## orthorhombic GeMn₆V₅ in Cmmm, (010) face, 18.1 Å thick
PET-OMat-S (machine-learned potential) results
surface formation energy: 3.02 J m-2

## Ca2Cu2Ga in Immm, (100) surface, 8.5 Å film
hybrid DFT (HSE06) results
remark: doubtful: it includes the strain energy of another functional's geometry
surface formation energy: 0.85 J m-2